[HSE06] Al₈As₃P₄Sb (space group P3m1, trigonal): volume per atom = 22.4 Å3/atom
[TASK] CdCu₂Se₄Si (space group I4̄2m, tetragonal): directionally averaged hole effective mass (harmonic mean) = 0.459 m_e
[PBEsol] BaPdGe₃ (barium palladium germanide) (space group I4mm, tetragonal), -1% uniaxial strain along [110]: lowest zone-center optical phonon frequency (negative if imaginary) = 98.68 cm⁻¹
[HSE06] ZrNi₂P₂ (zirconium nickel phosphide) (space group I4/mmm, tetragonal), +0.5% biaxial strain in the (100) plane: volume per atom = 12.8 Å3/atom